Calculated properties

With MS2, we obtain for HfP₂O₆F₂ (P-3m1, no. 164) (remark: doubtful) an orientationally averaged effective hole mass (harmonic average) of 2.219 m_e. Calculations on the (010) surface of Ta2SnO6 (C2/m) (7.7 Å film) with HSE06 yield an electron affinity χ of 2.55 eV. With WC, we obtain for a neutral missing nickel atom (VNi) (4-fold site) in Sr₂PtNi₃Sb₄ (P-4m2, no. 115) (30-atom cell, from the pure elements) (remark: doubtful: it includes the strain energy of another functional's geometry) a ΔE_f of -0.20 eV. Calculations on a lead atom occupying a strontium lattice site (PbSr) (site 3 of 3) in Sr₇Bi₃O₂ (I4/mmm, no. 139) (1 in 14) with rev-vdW-DF2 yield an electronic DOS in a window of about ±0.4 eV centered on the Fermi energy of 0.294 states/eV per atom. With PBEsol, we obtain for a neutral missing tellurium atom (VTe) in La₅Ge₂Te (Fmmm, no. 69) (32-atom cell) an electronic DOS in a window of about ±0.4 eV centered on the Fermi energy of 1.116 states/eV per atom. With PET-MAD-S 1.6 (machine-learned potential), we obtain for Ti₃AlCu₁₂ (Fmm2, no. 42) a G_Hill of 53.99 GPa, a Hill-averaged Young's modulus of 143.2 GPa, a largest normal-mode wavenumber at the simulation cell's Brillouin-zone center of 294.4 cm⁻¹, a mixing energy relative to TiCu₃ and AlCu₃ in the Pmmn structure of 26.86 meV/atom, a polycrystalline Poisson's ratio ν (Hill average) of 0.326 and a longitudinal sound speed in the polycrystalline material of 5.192 km/s. Calculations on a lead atom occupying a tin lattice site (PbSn) in La₂SnGe₂ (P4/mbm, no. 127) (1 in 6) with r²SCAN yield a cell parameter a of 7.716 Å, a cell parameter along the c axis of 4.484 Å, an average distance from the impurity site to the 4 nearest atoms of 3.120 Å and a lattice volume change on a per-atom basis of 0.477 %. With r2SCAN+D3(BJ), we obtain for a 2D sheet of NiO₂ (P6₃mc, no. 186) (4 layers) a calculated minimum direct band gap of 1.653 eV. Calculations on Ti₂CoIrAs₂ (P-4m2, no. 115) with HSE06 yield a calculated bandgap of 1.45 eV. Calculations on a film, in (11-20) orientation, of Sr₂AsI (about 9 Å thick (on the ordered crystal's own axes), with P for the outermost As) with HSEsol yield an ionization energy of 3.79 eV. With r²SCAN, we obtain for Ta₃MoN₄(110) (P2/m, no. 10) (7.5 Å film) an electronic DOS in a window of about ±0.2 eV centered on the Fermi energy of 0.461 states/eV per atom. Calculations on a (110) film of TiNb (about 14 Å thick, with Ta for the outermost Nb) with r²SCAN yield a work function φ of 4.67 eV.